Simulation summary

At the DFT-r2SCAN level, NbSb [P2<sub>1</sub>3] shows a density of states within about 0.2 eV of the Fermi level of 0.751 states/eV per atom, a shear modulus (Hill average) of 75.71 GPa, a Young's modulus (Hill average) of 193.1 GPa, an elastic constant C11 of 251.0 GPa, an elastic constant C12 of 89.21 GPa and an elastic constant C44 of 72.43 GPa.
According to DFT-PBEsol, Sb<sub>4</sub>GaAs<sub>5</sub> [I-4] (at the lattice parameters of In<sub>4</sub>GaAs<sub>5</sub>) has a density of states within about 0.2 eV of the Fermi level of 0.513 states/eV per atom.